Calculated properties

Formula & Space group & Case & Functional & Bulk modulus B [GPa] \\
\hline
Rb$_{2}$InH$_{5}$ & P4/mmm, No. 123 & - & r2SCAN & 17 \\
CrPtPd$_{6}$ & P4/mmm, No. 123 & - & PBEsol & 204 \\
Mo2Ag2NiAl3 & P4mm & - & PBEsol & 160 \\
AgRuNi2C & P4/mmm & on the lattice of MgRuNi2C & PBEsol & 252 \\
Na$_{4}$Y$_{2}$ScInS$_{8}$ & C2/m, No. 12 & - & MACE-MPA-0 (machine-learned potential) & 44 \\
ordered Cd$_{0.25}$Zn$_{0.75}$S$_{0.5}$Se$_{0.5}$ & Pmm2, No. 25 & - & HSE12s & 66 \\
CrRh$_{2}$Ni$_{9}$ & P4/mmm, No. 123 & - & MACE-MPA-0 (machine-learned potential) & 211 \\
Ti2Si2CrC5 & P3m1 & - & PET-OMat-S (machine-learned potential) & 171 \\
A15 Nb$_{3}$Ir & - & - & r2SCAN & 235 \\
MnRhCoAl & P-43m, No. 215 & - & MACE-MPA-0 (machine-learned potential) & 186 \\
CdBi$_{2}$O$_{6}$ & P-31m, No. 162 & - & r2SCAN & 108 \\
LiVPtHg & F-43m & - & PBEsol & 151 \\
PbB$_{2}$Te$_{4}$ & I422, No. 97 & - & r2SCAN & 35 \\
Mn$_{4}$GaC$_{2}$As & P-6m2, No. 187 & - & MACE-MPA-0 (machine-learned potential) & 76 \\
Ba$_{4}$PtLi & C2/m, No. 12 & - & PET-OMat-S (machine-learned potential) & 9 \\
SnGe$_{4}$Si$_{7}$ & P3m1, No. 156 & - & PET-MAD-S 1.6 (machine-learned potential) & 75 \\